Simulation summary

Compound  System  Theory  Remark  Result
gas-phase oxidative addition of CH3CH2I to the Rh amidinate Rh(Me-amd)(CO) to give Rh(Me-amd)(C2H5)I(CO)  Me-amd: N,N'-dimethylacetamidinate  PBE0-D3(BJ)//ωB97X-D3(BJ)  the same calculation in ωB97M-V missed its lab check on activation energies; backside and radical paths weren't searched  activation enthalpy at 298 K relative to the separated reactants on the singlet surface -48.6 kJ/mol
gas-phase ligand exchange Ta((CH3)3CN)(N(CH3)2)3 + Al(CH3)3 → Ta((CH3)3CN)(N(CH3)2)2(CH3) + Al(N(CH3)2)(CH3)2  -  r2SCAN-D4//ωB97X-D3(BJ)  not checked against measurements; the saddle lies below the separated products  activation enthalpy at 298 K relative to the separated reactants on the singlet surface -24.6 kJ/mol
gas-phase oxidative addition Ru(tmm)(CO)2 + H2S → RuH(tmm)(SH)(CO)2  tmm: trimethylenemethane  PBE0-D3(BJ)//ωB97X-D3(BJ)  the same calculation in ωB97M-V missed its lab check on activation energies  TS enthalpy relative to isolated reactants (triplet surface, T = 298 K) 102.9 kJ/mol
the gas-phase oxidative addition CuI + CH3OH → CuH(CH3O)I  -  CCSD(T)//ωB97X-D3(BJ)  the same calculation in ωB97M-V missed its lab check on activation energies; a large T1 diagnostic; its basis overbinds saddles with such heavy atoms, so the barrier is probably too low  TS enthalpy relative to isolated reactants (triplet surface, T = 298 K) 284.3 kJ/mol
gas-phase ligand exchange TaH3Cp2 + AlCl3 → TaH2Cp2Cl + AlHCl2  -  PW6B95-D3(BJ)//ωB97X-D3(BJ)  not checked against measurements; the saddle lies below the separated products  activation enthalpy at 298 K relative to the separated reactants on the singlet surface -9.0 kJ/mol
gas-phase abstraction Ti(N(CH3)2)2Cl2 + SiCl3 → Ti(N(CH3)2)2Cl + SiCl4  -  PW6B95-D3(BJ)//ωB97X-D3(BJ)  the same calculation in ωB97M-V missed its lab check on activation energies  298 K activation enthalpy for the doublet channel measured from the separated-reactant asymptote -12.6 kJ/mol
gas-phase protolysis Ni(CH2CHCH2)Cp + (CH3)3CNH2 → Ni((CH3)3CNH)Cp + CH3CHCH2  -  r2SCAN-D4//ωB97X-D3(BJ)  the same calculation in ωB97M-V missed its lab check on activation energies  TS enthalpy relative to isolated reactants (triplet surface, T = 298 K) 99.7 kJ/mol
Ti(CH3)Cl3 + Si2Cl6 → Ti(SiCl3)(CH3)Cl2 + SiCl4 (silylation, gas phase)  -  r2SCAN-D4//ωB97X-D3(BJ)  not checked against measurements  activation enthalpy at 298 K relative to the separated reactants on the singlet surface 213.7 kJ/mol
exchange reaction Ta(CH3)3Cl2(g) + GeH4(g) → TaH(CH3)3Cl(g) + GeH3Cl(g)  -  ωB97M-V//ωB97X-D3(BJ)  not checked against measurements  activation enthalpy at 298 K relative to the separated reactants on the singlet surface 130.0 kJ/mol
the gas-phase oxidative addition MoCp2 + GeH4 → MoH(GeH3)Cp2  -  ωB97M-V//ωB97X-D3(BJ)  this method missed its lab check on activation energies  TS enthalpy relative to isolated reactants (triplet surface, T = 298 K) 47.9 kJ/mol
the gas-phase oxidative addition Rh(acac)(CO) + H2S → RhH(acac)(SH)(CO)  acac: acetylacetonate  PBE0-D3(BJ)//ωB97X-D3(BJ)  the same calculation in ωB97M-V missed its lab check on activation energies  activation enthalpy at 298 K relative to the separated reactants on the singlet surface -112.2 kJ/mol
gas-phase silylation ScCp2Cl + Si2H6 → Sc(SiH3)Cp2 + SiH3Cl  -  PBE0-D3(BJ)//ωB97X-D3(BJ)  not checked against measurements; the saddle lies below the separated products  activation enthalpy at 298 K relative to the separated reactants on the singlet surface 88.8 kJ/mol
exchange reaction NbH2F3(g) + AlH3(g) → NbH3F2(g) + AlH2F(g)  -  CCSD(T)//ωB97X-D3(BJ)  not checked against measurements; the saddle lies below the separated products; its basis overbinds saddles with such heavy atoms, so the barrier is probably too low  activation enthalpy at 298 K relative to the separated reactants on the singlet surface -108.9 kJ/mol
CoCl2 + SiHCl3 → Co(SiCl3)Cl + HCl (silylation, gas phase)  -  PW6B95-D3(BJ)//ωB97X-D3(BJ)  not checked against measurements; the saddle lies below the separated products  quartet-path enthalpy barrier at 298 K measured from the separated reactants 115.0 kJ/mol
protonolysis reaction Ta(NH2)2I3(g) + NH3(g) → Ta(NH2)3I2(g) + HI(g)  -  PW6B95-D3(BJ)//ωB97X-D3(BJ)  the same calculation in ωB97M-V missed its lab check on activation energies; the saddle lies below the separated products  activation enthalpy at 298 K relative to the separated reactants on the singlet surface 28.2 kJ/mol
the gas-phase reaction MoCp2 + Si(NH2)(OSiH3)3 → MoH(NHSi(OSiH3)3)Cp2  second reactant: a molecular model of an amino group on oxide; surface modeled: silicon oxynitride  ωB97M-V//ωB97X-D3(BJ)  not checked against measurements  activation enthalpy at 298 K relative to the separated reactants on the singlet surface 40.7 kJ/mol
protonolysis reaction TaHBr4(g) + H2(g) → TaH2Br3(g) + HBr(g)  -  r2SCAN-D4//ωB97X-D3(BJ)  the same calculation in ωB97M-V missed its lab check on activation energies; the saddle lies below the separated products  activation enthalpy at 298 K relative to the separated reactants on the singlet surface 134.2 kJ/mol
abstraction reaction ZrCl4 + GeH3 → ZrCl3 + GeH3Cl in the gas phase  -  CCSD(T)//ωB97X-D3(BJ)  the same calculation in ωB97M-V missed its lab check on activation energies; the saddle lies below the separated products; its basis overbinds saddles with such heavy atoms, so the barrier is probably too low  298 K activation enthalpy for the doublet channel measured from the separated-reactant asymptote 51.3 kJ/mol
the gas-phase oxidative addition Rh(EtCp) + CH3OH → RhH(CH3O)(EtCp)  -  PBE0-D3(BJ)//ωB97X-D3(BJ)  the same calculation in ωB97M-V missed its lab check on activation energies  TS enthalpy relative to isolated reactants (triplet surface, T = 298 K) 26.9 kJ/mol
oxidative addition reaction RhH(CO)3 + Si2H6 → RhH(SiH3)2(CO)3 in the gas phase  -  ωB97M-V//ωB97X-D3(BJ)  this method missed its lab check on activation energies  activation enthalpy at 298 K relative to the separated reactants on the singlet surface 17.1 kJ/mol
the gas-phase abstraction Si(CH3)4 + NH2 → Si(CH2)(CH3)3 + NH3  -  CCSD(T)//ωB97X-D3(BJ)  the same calculation in ωB97M-V missed its lab check on activation energies  298 K activation enthalpy for the doublet channel measured from the separated-reactant asymptote 34.4 kJ/mol
abstraction reaction SiH2I2 + GeH3 → SiH2I + GeH3I in the gas phase  -  ωB97M-V//ωB97X-D3(BJ)  this method missed its lab check on activation energies  298 K activation enthalpy for the doublet channel measured from the separated-reactant asymptote 30.9 kJ/mol
the gas-phase silylation HfF4 + SiHCl3 → Hf(SiCl3)F3 + HF  -  CCSD(T)//ωB97X-D3(BJ)  not checked against measurements; the saddle lies below the separated products; its basis overbinds saddles with such heavy atoms, so the barrier is probably too low  activation enthalpy at 298 K relative to the separated reactants on the singlet surface 201.7 kJ/mol
the gas-phase abstraction NbF5 + GeH3 → NbF4 + GeH3F  -  PW6B95-D3(BJ)//ωB97X-D3(BJ)  the same calculation in ωB97M-V missed its lab check on activation energies  298 K activation enthalpy for the doublet channel measured from the separated-reactant asymptote 1.6 kJ/mol